Computed values

| compound | space group | theory | result |
|---|---|---|---|
| Sr$_{2}$RhAu$_{3}$In$_{4}$ | P$\bar{4}$m2, #115 | DFT-r2SCAN | states at Fermi level with spin-orbit coupling 0.48 per eV per atom |
| TlAs$_{4}$O$_{6}$Br | P6/mmm, #191 | r2SCAN+rVV10 | field gradient Vzz (Tl) 3.85 ×10²¹ V/m²; field gradient's asymmetry (Tl) 0.00; field gradient Vzz (As) -24.9 ×10²¹ V/m²; field gradient's asymmetry (As) 0.00; quadrupole coupling size (As) 187 MHz; highest NQR line (As) 93.6 MHz |
| AgAl$_{2}$O$_{2}$(AsO$_{4}$) | C2/c, #15 | DFT-r2SCAN | electrons per atom (filled shells, As 4p) 1.2; band centre from the valence band top (filled shells, As 4p) -6.22 eV; electrons per atom (filled shells, O 2p) 5.1; band centre from the valence band top (filled shells, O 2p) -3.44 eV |
| YTaSn | P4/nmm, #129 | DFT-r2SCAN | states at Fermi level with spin-orbit coupling 0.40 per eV per atom |